First-principles data

SrCa(O2)2 [C2] (gap: HSE06, wavelength: 589, thickness: 500) was studied in DFT-r2SCAN, where its calculated EP at the smallest direct gap equals 0.15 eV.

Within DFT-r2SCAN, hexagonal AgLuMg [P-62m, #189] is found to have a crystal density of 7.64 g/cm³, an energy relative to competing phases of -10 meV/atom, a cohesive energy (E_coh) of 3.21 eV/atom and a Fermi-level density of states of 0.71 per eV per atom.

TaSb3O8 [Pc] was studied in DFT-r2SCAN, where its G equals 70 GPa and its Young modulus equals 167 GPa.

tetragonal BaH2O [P4/nmm, #129] was studied in DFT-r2SCAN, where its calculated minimum vertical gap between the valence and conduction bands equals 3.31 eV.

tetragonal PdV [P4/mmm, #123] was studied in DFT-r2SCAN, where its V/N equals 14.5 Å^3/atom.

Within Boltzmann equation in r2SCAN, with Zn's mass set to 112.4, orthorhombic Mg2S3Zn [Cmc21, #36] (temperature: 300, grain: 20, mass of: Zn, mass: 112.4) is found to have an orientationally averaged lattice thermal conductivity κ_lat with boundary scattering in 20 nm grains and the mass of one element changed (r²SCAN-BTE, T = 300 K) of 2.62 W/m-K.

a rhombohedral Bi3S6Sc(11-20) slab [R-3, #148] was studied in DFT-r2SCAN, where its E_vac − E_VBM equals 5.65 eV.

Within DFT-r2SCAN, stannite CuZn2GaSe4 [I-42m] is found to have a BTE-calculated LTC along the a axis at 300 K using r2SCAN of 9.17 W/m-K, a b-axis lattice thermal conductivity at 300 K from the Boltzmann transport equation with r2SCAN of 9.17 W/m-K, a phonon thermal conductivity along the c axis at 300 K from r2SCAN Boltzmann transport calculations of 9.94 W/m-K, a phonon mean-free-path at a normalised accumulated thermal conductivity of 0.5 at 300 K (Peierls–Boltzmann equation, r²SCAN) of 149.7 nm, a κL (avg., isotopically pure, 300 K, r2SCAN-BTE) of 9.59 W/m-K and a r2SCAN BTE 4ph share of heat-carrying phonon scattering at T = 300 K of 13.0 %.

CaZrTi2O7 [P-1] was studied in DD-r2SCANH with spin-orbit coupling, where its minimum direct energy gap less the fundamental gap with the dielectric-dependent hybrid DD-r²SCANH equals 0.06 eV.

SrCaSi [Pnma] was studied in G0W0 from r2SCAN, with spin-orbit coupling where it matters, averaged at 300 K, over all directions, where its G₀W₀ mean hole effective mass mh* equals 0.562 m₀.

BeZnSi2P4 [I-4] was studied in r2SCANh, where its ε∞ equals 8.67, its minimum optical phonon frequency at q = 0 equals 143 cm-1 and its highest phonon frequency at Γ with the non-analytical term correction equals 582 cm-1.

Within r2SCAN+rVV10, tetragonal Cd4MgTe5 [I-4m2, #119] is found to have a κL along the highest-κ direction at 300 K (r2SCAN, BTE) of 3.77 W/m-K.

monoclinic Ca3Ga2N4 [C2/c, #15] was studied in DFT-HSE06, where its calculated band-gap energy equals 3.18 eV.

monoclinic Ge3Mg2O8 [C2/m, #12] was studied in DD-r2SCANH with spin-orbit coupling, where its calculated band-gap energy equals 6.96 eV.

Cd2Zn2TeSe3 [C2] was studied in DFT-HSE06, where its calculated band-gap energy equals 1.78 eV.

Within DFT-r2SCAN, YZrN2 [R-3m] is found to have a V/N of 13.1 Å^3/atom.

Within DFT-HSE06, orthorhombic AsO5P [P212121, #19] is found to have a calculated band-gap energy of 4.69 eV.

Within DFT-HSE06, rhombohedral In2N2Sr [R-3m, #166] is found to have a calculated band-gap energy of 1.07 eV.

Within DFT-r2SCAN, the (310) surface of DyNiBi [F-43m] (no spin) is found to have a surface formation energy of 1.31 J/m².

Within DFT-r2SCAN, tetragonal Fe2Ga3Mn4 [I4/mmm, #139] is found to have a B0 of 103 GPa.

Within DFT-r2SCAN, tetragonal Cu2MgY2 [P4/mbm, #127] is found to have a B0 of 65 GPa.

tetragonal CoTa8 [I4/mmm, #139] was studied in r2SCAN+rVV10, where its plasma frequency for light polarized along a equals 4.27 eV, its ħω_p,b equals 4.27 eV, its ħω_p,c equals 6.20 eV and its ωp (maximum over directions) equals 6.20 eV.

Within DFT-r2SCAN, tetragonal Os2Ti3Zn [P4/mmm, #123] is found to have a ΔEf of -0.62 eV/atom.

rhombohedral AlNdO3 was studied in r2SCAN, Reuss's bound at 300 K, where its Reuss bulk modulus KR at 300 K (r2SCAN) equals 198.6 GPa.